| crystal | symmetry | case | functional | remark | calculated Eg (direct) [eV] |
|---|---|---|---|---|---|
| Hf2PtNiSi2 | R3m | (11-20) surface, 8.3 Å film | HSE12s | - | 0.341 |
| CdSiN2 | I-42d, #122 | (110) surface, 16.9-Å-thick slab | HISS+SOC | - | 3.537 |
| AgPS | Pnma | - | hybrid DFT (HSE06) | - | 0.982 |
| BaScAuTe3 | P21/m, #11 | (110) surface, 11.5-Å-thick slab | DFT (r2SCAN) | - | 1.215 |
| Al2SiS | I-42d, #122 | (110) surface, 15.7-Å-thick slab | WC | - | 0.702 |
| Cu2GeSeTe2 | Imm2 | (100) surface, 6.4 Å film | hybrid DFT (HSE06) | doubtful | 0.213 |
| MgCdS2 | R3m, #160 | (11-20) surface, 4.1-Å-thick slab | TASK | - | 4.259 |
| AgInGeO4 | I-4 | (100) surface, 8.1 Å film | hybrid DFT (HSE06) | - | 2.403 |
| Hf2Se3Te | Pm, #6 | - | HSE06+D3 | - | 0.685 |
| AgBSe2 | - | slab model of the (110) surface, around 8 Å in thickness, indices relative to the ordered structure's axes, outermost Se exchanged for S | sX-LDA | - | 2.548 |
| ScTaO4 | Pmn21 | (010) surface, 12.6 Å film | mTASK | - | 5.418 |
| RbCl2 | I4/mmm, #139 | (100) surface, 6.7-Å-thick slab | hybrid DFT (HSE06) | - | 3.096 |